Calculated properties

1. Hf2Sn (space group I4/mmm): r2SCAN meta-GGA volume 21.7 Å³ per atom